Simulation summary

P42/nmc tetragonal HfO2 containing 6.25% scandium and 6.25% vanadium on the metal sites, zero stress, one Hf28Sc2V2O64 special quasirandom structure (SQS)
functional: r²SCAN+rVV10
remark: this method missed its lab check; the tetragonal cell is distorted, and is tetragonal only on average; the cell is held, and may deform if free
average clamped static dielectric constant: 50.0
smallest principal component of the clamped static dielectric tensor: 21.3
intermediate principal static dielectric constant at constant strain: 42.0
highest principal component of the static clamped-strain permittivity: 86.6

Sn-doped m-ZrO2 (P21/c), 6.25 cat% Sn, lattice-matched to the polar phase's (001) plane under -2% biaxial strain, own minimum-energy orientation, cation disorder from a single Zr30Sn2O64 SQS
functional: r²SCAN
remark: not checked against measurements
average clamped static dielectric constant: 19.1
static ε^S33 in the film frame, long axis along the normal and twofold axis in the plane: 16.2
⟨ε∞⟩: 4.85
smallest principal component of the clamped static dielectric tensor: 15.8
intermediate principal static dielectric constant at constant strain: 20.3
highest principal component of the static clamped-strain permittivity: 21.3

tetragonal (P42/nmc) ZrO2 with Sr on 6.25% of the cation sites and W on 6.25% of the cation sites, stress-free, one quasi-random Zr28Sr2W2O64 cell
functional: GGA-PBEsol
remark: the same calculation in r2SCAN+rVV10 missed its lab check
average clamped static dielectric constant: 43.9
smallest principal component of the clamped static dielectric tensor: 26.3
intermediate principal static dielectric constant at constant strain: 48.5
highest principal component of the static clamped-strain permittivity: 56.9

polar orthorhombic (Pca21) Hf0.5Zr0.5O2 with Ge on 6.25% of the cation sites and Ce on 6.25% of the cation sites, stress-free, one quasi-random Hf14Zr14Ge2Ce2O64 cell
functional: GGA-PBEsol
average clamped static dielectric constant: 27.1
ε11^S (static, a = long axis): 22.0
static relative permittivity εr along the b axis at constant strain: 29.3
static dielectric constant parallel to the polarization axis c at constant strain: 30.0

tetragonal P42/nmc HfO2 with Ba substituting 6.25% of the cation sites and charge-compensating vacancies on 3.12% of the O sites, lattice-matched to the polar phase's (111) plane under +2% biaxial strain, own minimum-energy orientation, cation disorder from a single Hf30Ba2O62 SQS
functional: GGA-PBEsol
remark: the same calculation in r2SCAN+rVV10 missed its lab check; the tetragonal cell is distorted, and is tetragonal only on average
average clamped static dielectric constant: 28.9
clamped static out-of-plane κ for a fourfold axis about 55° to the film normal: 25.0
smallest principal component of the clamped static dielectric tensor: 22.6
intermediate principal static dielectric constant at constant strain: 29.6
highest principal component of the static clamped-strain permittivity: 34.6

Pca2₁ ZrO2 with Ca on 3.12% and W on 3.12% of the cation sites, zero stress, one Zr30CaWO64 special quasirandom structure (SQS)
functional: r²SCAN
average clamped static dielectric constant: 27.0
ε11^S (static, a = long axis): 22.4
static relative permittivity εr along the b axis at constant strain: 29.1
static dielectric constant parallel to the polarization axis c at constant strain: 29.4

neodymium-doped ZrO2 in the polar Pca2_1 phase, Nd on 6.25% of cation sites with compensating V_O on 1.56% of O sites, (111) film, -2% biaxial strain, one Zr30Nd2O63 SQS
functional: r²SCAN
remark: not checked against measurements; functionals disagree widely
average clamped static dielectric constant: 26.9
out-of-plane static dielectric constant at fixed strain: 29.0
ε11^S (static, a = long axis): 21.8
static relative permittivity εr along the b axis at constant strain: 27.0
static dielectric constant parallel to the polarization axis c at constant strain: 31.8

In/W co-substituted anatase TiO2 with 2 In and 1 W on the Ti sublattice per 16 f.u., lowest-energy configuration in the search, zero-stress geometry, symmetry C2, a ≤ b along the parent anatase axes, single-domain crystal at constant strain, 0 K
functional: r²SCAN+rVV10 with PBEsol's Born charges and ε∞
remark: this method missed its lab check; the cell is polar, so this may be a frozen ferroelectric's response
orientationally averaged static dielectric constant: 44.6
static dielectric tensor component εaa: 54.8
static relative permittivity along the b axis: 54.8
total (ionic + electronic) dielectric constant in the c direction: 24.1

polar orthorhombic (Pca21) Hf0.5Zr0.5O2 with Ti on 12.5% of the cation sites, (111) film at -2% biaxial strain, one quasi-random Hf14Zr14Ti4O64 cell
functional: r²SCAN+rVV10
remark: not checked against measurements
average clamped static dielectric constant: 25.0
out-of-plane static dielectric constant at fixed strain: 26.6
⟨ε∞⟩: 5.17
ε11^S (static, a = long axis): 21.8
static relative permittivity εr along the b axis at constant strain: 26.5
static dielectric constant parallel to the polarization axis c at constant strain: 26.7

P42/nmc tetragonal HfO2 containing 3.12% calcium and 6.25% tantalum on the metal sites, zero stress, one Hf29Ta2CaO64 special quasirandom structure (SQS)
functional: r²SCAN
remark: the same calculation in r2SCAN+rVV10 missed its lab check; the tetragonal cell is distorted, and is tetragonal only on average
average clamped static dielectric constant: 28.9
smallest principal component of the clamped static dielectric tensor: 24.1
intermediate principal static dielectric constant at constant strain: 30.7
highest principal component of the static clamped-strain permittivity: 32.1

charge-compensated La/Sc co-doped polar orthorhombic ZrO2 (Pca2_1) with La on 6.25% and Sc on 6.25% of cation sites and vacancies on 3.12% of O sites, zero stress, one Zr28La2Sc2O62 special quasirandom structure (SQS)
functional: HSE
remark: a more distorted form of the stress-free polar phase is lower
average clamped static dielectric constant: 25.9
ε11^S (static, a = long axis): 21.9
static relative permittivity εr along the b axis at constant strain: 26.0
static dielectric constant parallel to the polarization axis c at constant strain: 29.8

oxygen-deficient tetragonal Hf0.5Zr0.5O2 (P42/nmc), 3.12% of O sites vacant with no charge compensation, lattice-matched to the polar phase's (001) plane under -2% biaxial strain, own minimum-energy orientation, cation disorder from a single Hf16Zr16O62 SQS
functional: DFT-LDA
remark: the same calculation in r2SCAN+rVV10 missed its lab check
average clamped static dielectric constant: 46.5
zero-frequency relative permittivity along the film normal at constant strain, with the tetrad axis parallel to the normal: 19.3
smallest principal component of the clamped static dielectric tensor: 19.3
intermediate principal static dielectric constant at constant strain: 53.8
highest principal component of the static clamped-strain permittivity: 66.5